| formula | space group | functional | energy above the other structure by the RPA [meV per atom] |
|---|---|---|---|
| w-boron nitride | P6_3mc | the RPA on two polymorphs (on r2SCAN's orbitals) | 7 |
| Ta-Pd compound TaPd2 | I4/mmm | the RPA on two polymorphs (on r2SCAN's orbitals) | 6 |
| rock-salt zirconium nitride | - | the RPA on two polymorphs (on r2SCAN's orbitals) | 14 |
| Cu3Au-type VIr3 | - | the RPA on two polymorphs (on r2SCAN's orbitals) | 17 |